DFT results

Formula  Case  Method  Remark  Surface excess stress parallel to the cell edge of length 5.08 Å (positive values indicate tension) [N/m]  Transverse surface stress (90° to the 5.08 Å cell axis, tensile > 0) [N/m]  Absolute in-plane shear surface stress parallel to the 5.08 Å cell edge [N/m]
freestanding ZrO2 membrane with (110) faces and 4 cation layers, derived from the tetragonal P42/nmc polymorph  Miller indices referred to a 3.6 × 3.6 × 5.2 Å cell, 2 H2O adsorbed per 26 Å² surface cell on each side  r2SCAN+rVV10  not checked against measurements  -0.71  0.12  0.01